First-principles data

Ti$_{3}$SiN$_{2}$ [P6$_{3}$/mmc], substitutional tin on the silicon site, on 1 of 8 sublattice sites / DFT-LDA / near-Fermi-level density of states (DOS, window half-width ≈ 0.4 eV): 0.414 states/eV per atom